Computed values

Within the study of a defect (r²SCAN+rVV10, against HSE06's band edges), Zn on Ga's site in luzonite-type In3GaAs4 (P-43m) is found to have a defect formation energy at mid-gap under the most favorable growth conditions of 0.13 eV.